Simulation summary

PBEsol on HSE06 geometries predicts that a fluorine–vacancy defect pair (F(O)–V(Zn)) in wurtzite ZnO [P6₃mc, No. 186] (charge +1, spin 1, about Cs symmetry, nucleus: Zn with 4 O at 1.94 to 2.01 Å, 2.01 Å from the atom with the most spin, mean of 2 alike, the higher in isotropic coupling's size of 2 such) (remark: the isotropic part lacks core polarization) has an isotropic part of the zinc-67 hyperfine coupling of -7.83 MHz and a ⁶⁷Zn anisotropic hyperfine constant b (A∥ = a + 2b) of -0.98 MHz.